r2SCAN+U run on Mg2CoV2O8 [Cmce] finished: formation energy per atom = -2.49 eV atom⁻¹